Task: estimate the r2SCAN+rVV10 result for PuMgCsTe$_{3}$ (space group Cmcm, No. 63).
Answer: site moments (Pu) 4.99 μB

Task: estimate the r2SCAN+rVV10 result for AuCa$_{2}$Sb (space group P4/mmm, No. 123).
Answer: unscreened plasma energy of free electrons 4.09 eV, least unscreened plasma energy over polarisations 2.25 eV, lowest plasmon 11.99 eV, plasmonic quality −ε1/ε2 at 633 nm 0.42, sunlight absorbed by an opaque piece 41 % and daylight through a 10 nm film 33 %

Q: What does DFT (r2SCAN) give for Zr9Mo4Pd (space group P63/mmc)?
A: The interband ε2 (0.5 eV) is 113, the interband ε2 (0.75 eV) is 70, the interband ε2 (1 eV) is 51, the interband ε2 (1.25 eV) is 42, the interband ε2 (1.5 eV) is 39 and the interband ε2 (2 eV) is 27.

Q: What does DFT (r2SCAN) give for Ca2RhIr3Ga4 (space group P-4m2)?
A: The mean Bader basin volume (Ca) is 13.3 Å³, the mean Bader basin volume (Rh) is 20.3 Å³, the mean Bader basin volume (Ir) is 26.0 Å³ and the mean Bader basin volume (Ga) is 14.1 Å³.

Q: What does r2SCAN+U give for MnFe$_{2}$Ti$_{3}$P$_{6}$O$_{24}$ (space group P1, No. 1)?
A: The elastic constant (C44) is 53.7 GPa, the elastic constant (C55) is 48.0 GPa, the elastic constant (C66) is 50.5 GPa, the elastic constant (C14) is 4.1 GPa, the elastic constant (C15) is -1.1 GPa and the elastic constant (C16) is -2.3 GPa.

Q: What does DFT (r2SCAN) give for Al$_{9}$Pt$_{2}$Ba (space group I4$_{1}$/amd, No. 141)?
A: The bulk modulus is 94 GPa.

Task: estimate the DFT (r2SCAN) result for Y4Ti3SnO14 (space group R-3m).
Answer: field gradient Vzz (Ti) 4.42 ×10²¹ V/m², field gradient's asymmetry (Ti) 0.10, quadrupole coupling size (Ti) 26.4 MHz, highest NQR line (Ti) 5.65 MHz, field gradient Vzz (Sn) 9.43 ×10²¹ V/m² and field gradient's asymmetry (Sn) 0.00

Q: What does DFT (r2SCAN) give for IrMg$_{2}$Ge$_{2}$ (space group P4/mbm, No. 127)?
A: The volume is 17.1 Å³ per atom.

Q: What does DFT (r2SCAN) give for Pt$_{6}$RhNi$_{5}$ (space group Immm, No. 71)?
A: The nearest neighbours (Ni–Pt) is 2.59 Å and the nearest neighbours (Ni–Rh) is 2.67 Å.

Task: estimate the r2SCAN+rVV10 result for Ca$_{2}$Ba$_{2}$Sb$_{2}$Se (space group I4/mmm, No. 139).
Answer: formation energy -1.52 eV per atom

Task: estimate the DFT (r2SCAN) result for Zn$_{4}$La$_{2}$Ge$_{3}$Si (space group P$\bar{4}$m2, No. 115).
Answer: permittivity at 633 nm (ε1) 0.79 and permittivity at 633 nm (ε2) 28

Task: estimate the r2SCAN+rVV10 result for UMg$_{2}$Na$_{3}$Te$_{6}$ (space group C2/m, No. 12).
Answer: hole mass (along b) 0.60 m_e, hole mass (at 9° from a) 0.87 m_e and hole mass (at 9° from the normal to the ab plane) 2.8 m_e